Computed values

r2SCAN+D3(BJ)-ATM gives monoclinic BaV3O8 (P2_1/m) a largest single-site spin moment (m_max) of 0.701 Bohr magnetons.

r2SCAN+rVV10 predicts that tetragonal Rb3NiO2 (P4_12_12) has a largest single-site spin moment (m_max) of 0.843 Bohr magnetons.

r2SCAN+rVV10 gives BaReF6 (R-3m) a largest single-site spin moment (m_max) of 1.761 Bohr magnetons.

GGA-PBEsol predicts that the (010) surface of monoclinic MnOF2 (P2_1/c) (4.9 Å thick film) has a largest single-site spin moment (m_max) of 3.482 Bohr magnetons.

DFT-LDA predicts that trigonal CsInVCl6 (P312) (remark: not the ground state) has a largest single-site spin moment (m_max) of 2.392 Bohr magnetons.

HSEsol gives Cr at the Nb position (Cr(Nb)) (next to 6 S) in trigonal Nb2Pt3S6Se4 (P3m1) (1-in-6 replacement) a largest single-site spin moment (m_max) of 2.867 Bohr magnetons.

PBEsol+U predicts that Ba2UCoO6 (Fm-3m) has a largest single-site spin moment (m_max) of 2.421 Bohr magnetons.

r²SCAN gives monoclinic AgMnO2 (C2/m) (remark: not the ground state) a largest single-site spin moment (m_max) of 3.474 Bohr magnetons.